Computed values

We ran rVV10 on a sheet of orthorhombic MgSn$_5$O$_6$ (Pmm2) (number of layers: 1) (remark: doubtful: it relaxed to a cell whose proportions differ from the given one's by over 8%) and found that its ΔE$_f$ is -1.49 eV per atom.

When a (100) slab of D022-TiGa$_3$ (film thickness 7.5 Å) is calculated with RPBE, the work function is 4.24 eV.

When the (010) surface of SnSi2Ge3 (Imm2) (6.0 Å film, hydrogen-capped) is calculated with DFT-PBEsol, the calculated minimum direct band gap is 1.028 eV.

When monoclinic TaSnSe$_4$ (P2/m) is calculated with DFT (LDA), the DOS within ~0.2 eV of E$_F$ is 0.451 states/eV per atom.

When the (110) surface of Co2Ag (I4/mmm) (3.8 Å film) is calculated with DFT-PBEsol, the net spin moment is 1.25 μB per atom.

When trigonal Zr$_2$NbC$_2$N (P$\bar{3}$m1) is calculated with PET-OMAD-S (machine-learned potential), the bulk modulus B$_0$ is 242 GPa.

We ran PET-OMat-S (machine-learned potential) on a (010) slab of orthorhombic IrPdGe$_2$ (Pmc2$_1$) (film thickness 6.2 Å) and found that its surface energy γ is 1.31 J/m^2.

When monoclinic TlAg$_3$Se$_2$ (C2/m) is calculated with DFT-r2SCAN, the cell volume per atom is 23.9 Å3/atom.

When $\mathrm{v_{In}}^{0}$ (site 3 of 3) in trigonal In$_3$GaAl$_2$N$_6$ (P3m1) (supercell of 36 atoms) is calculated with DFT-PBEsol, the mean outward relaxation of the nearest neighbours around the defect is 0.085 Å and the max. displacement of host atoms is 0.191 Å.

When a (10$\bar{1}$0) slab of rhombohedral Li$_6$AgZn (R$\bar{3}$m) (film thickness 5.2 Å) is calculated with DFT-PBEsol, the mean nearest-neighbour (NN) spacing is 2.641 Å, the height difference between the highest and lowest nuclei in the film is 4.352 Å and the separation of the closest pair of atoms is 2.448 Å.

When $\mathrm{v_{Ag}}^{0}$ (site 1 of 2) in tetragonal Ag$_6$InSn (P4/mmm) (supercell of 32 atoms) is calculated with r2SCAN+D3(BJ), the DOS within ~0.4 eV of E$_F$ is 0.327 states/eV per atom.

When $\mathrm{Ta_{V}}$ in D022 vanadium trialuminide (Ta doping level: 11.1%) is calculated with DFT (LDA), the DOS within ~0.4 eV of E$_F$ is 0.288 states/eV per atom.

We ran PET-OMat-S (machine-learned potential) on trigonal GaAlPSb (P3m1) and found that its G$_{VRH}$ is 28.65 GPa, its polycrystalline Young's modulus (Hill) is 73.76 GPa, its elastic stiffness c11 is 96.04 GPa, its elastic stiffness c12 is 40.65 GPa, its elastic stiffness c13 is 30.38 GPa and its elastic stiffness c33 is 126.4 GPa.

We ran PBE+D3(BJ) on Pt5S2Se8 (P-3m1) and found that its ΔE$_f$ is -0.39 eV per atom.

We ran SevenNet-l3i5 (machine-learned potential) on a neutral O vacancy (next to 3 La, 3 Lu and 6 O) in La2Y2Lu2O9 (P3m1) (45-atom cell, from the pure elements) and found that its formation energy E$_f$ is 6.56 eV.

We ran DFT-PBEsol on monoclinic Mo$_3$Co$_3$SnGeSi$_2$ (Pm) (remark: doubtful: the cell and its end members may not have kept one structure) and found that its formation energy referenced to the Pm phases of Mo$_3$Co$_3$Ge$_2$Si$_2$ and Mo$_3$Co$_3$Sn$_2$Si$_2$ is 22.15 meV/atom.

When a (110) slab of tetragonal bismuth tantalate (I4$_1$/amd) (film thickness 7.9 Å) is calculated with SevenNet-0 (machine-learned potential), the surface energy γ is 0.61 J/m^2.

We ran PBE+D3(BJ) on a sheet of monoclinic TeSeO$_6$ (C2) (thickness of 2 layers) and found that its cleaving energy is 0.24 J/m^2.

We ran DFT-PBEsol on a neutral N vacancy (site 1 of 4) in GaAl3N4 (Cm) (under -2.25% of biaxial strain in the (001) plane ({10-11} on the underlying hexagonal axes), 32-atom cell) and found that its mean outward relaxation of the nearest neighbours around the defect is -0.044 Å and its max. displacement of host atoms is 0.108 Å.

We ran DFT (LDA) on a neutral S interstitial in Al4Se3S (Cm) (32-atom cell, from the pure elements) (remark: doubtful: it includes the strain energy of another functional's geometry) and found that its formation energy E$_f$ is -1.25 eV.

When $\mathrm{Pb_{Al}}$ (3-fold site) in trigonal Al$_5$GaN$_4$P$_2$ (P31m) (Pb doping level: 20%) is calculated with DFT-r2SCAN (remark: doubtful), the net μ$_{spin}$ per cell is 0.500 Bohr magnetons and the largest local spin magnetic moment μ$_{spin}$ is 0.054 Bohr magnetons.

When a (110) slab of tetragonal Zr$_2$CN (P4/mmm) (film thickness 13.8 Å) is calculated with PW91, the DOS within ~0.2 eV of E$_F$ is 0.259 states/eV per atom.

We ran r2SCAN+rVV10 on a (110) slab of B2 ScAg (Pm$\bar{3}$m) (film thickness 12.2 Å) and found that its work function is 3.78 eV.

When Si substituting for P in Li3PS4 (Fmm2) (under -0.75% of biaxial strain in the (110) plane (on the ordered crystal's own axes), 1 in 4) is calculated with DFT-PBE, the lattice constant a is 7.837 Å, the lattice constant b is 8.038 Å, the c-axis length is 10.12 Å, the mean dopant–neighbour distance over the 4 closest atoms is 2.135 Å and the relative change in volume per atom is 0.577 %.

When a (100) slab of ferroelectric orthorhombic zirconia (film thickness 5.3 Å) is calculated with DFT-PBEsol, the calculated energy band gap is 3.74 eV. In the lab, bulk ZrO2 (phase not stated) shows a band gap of 5.7 eV (approximate).

When cubic perovskite SrNbO$_3$ (Pm$\bar{3}$m) is calculated with MACE-MPA-0 (machine-learned potential), the bulk modulus B$_0$ is 172 GPa.

When In3Al2P3As2 (R3m) is calculated with r2SCAN+D4 (remark: doubtful: it includes the strain energy of another functional's geometry), the ΔE$_f$ is -0.46 eV per atom.

When $\mathrm{v_{Ge}}^{0}$ in rhombohedral Zr$_3$Ge$_3$N$_8$ (R3) (pure-element reservoirs, 28-atom supercell) is calculated with DFT-PBE (remark: doubtful: it includes the strain energy of another functional's geometry), the formation energy E$_f$ is 4.77 eV.

We ran HSE06@PBE on a (110) slab of monoclinic aluminum tantalate (C2/m) (film thickness 3.6 Å) and found that its ionization potential is 8.57 eV.

When MgGePAs (R3m) is calculated with PBE+D3, the DOS within ~0.2 eV of E$_F$ is 0.333 states/eV per atom and the average band velocity magnitude at E$_F$ is 3.314 10⁵ m/s.

When a (010) slab of monoclinic Ga$_3$AlN$_3$P (Cm) (film thickness 5.0 Å) is calculated with DFT-HSE06, the calculated minimum direct band gap is 2.377 eV.

We ran HSE06@PBE on a (100) slab of tetragonal Cd$_2$MgSe$_3$ (I$\bar{4}$m2) (film thickness 8.6 Å) and found that its calculated energy band gap is 2.57 eV.